Calculated properties

Formula; Symmetry; Functional; Remark; Formation energy [eV per atom]
Pt2BiSbAs2; P21; SevenNet-l3i5 (machine-learned potential); -; -0.40
NiCuTe; F-43m; r2SCAN meta-GGA; doubtful: it includes the strain energy of another functional's geometry; -0.08
Cd3S2Te; Imm2; HSE06 hybrid DFT; -; -0.70
ZrSn2S5Se; Cm; r2SCAN+D3(BJ); -; -0.94
MgHgS2; Pmn21; PBEsol+D3; doubtful: it includes the strain energy of another functional's geometry; -0.86
Cu2Ag7; P-31m; HSE06 hybrid DFT; -; 0.05
Ta3TiSi4; Cmc2_1; PET-OMAD-S (machine-learned potential); -; -0.62
Pt4Bi3SbAs4; R3; TPSS; doubtful: it includes the strain energy of another functional's geometry; -0.32
ordered Sr0.5Ca0.5InAlTe2.5Se1.5; P1; DFT-LDA; doubtful: it includes the strain energy of another functional's geometry; -0.89
Ru2Si; C2/m; GGA-PBEsol; -; -0.42
ordered ZnS0.2Se0.4Te0.4; Cm; PET-OMat-S (machine-learned potential); -; -0.61
AuAg3In8; Pm-3m; optB88-vdW; doubtful: it includes the strain energy of another functional's geometry; -0.04